formula & symmetry & case & method & result \\
\hline
Al3YN4 & No. 12 & gallium incorporated on the aluminum sublattice (Ga_{Al}) (6-fold site), site fraction 1/12 & HSE06@PBE & theoretical maximum gap around the Fermi energy 3.159 eV; theoretical E_LUMO − E_HOMO 3.159 eV \\
GaLiS2 & No. 156 & (11-20) facet, film 7.6 angstroms in thickness & PBEsol & ionization potential (IP) 6.06 eV \\
TaNbAsP & Pc & (010) surface, 14.5 Å film & PBE & vacuum work function 4.01 eV \\
CoPtO2 & No. 166 & (11-20) facet, film 4.2 angstroms in thickness & r²SCAN+rVV10 & vacuum work function 4.76 eV \\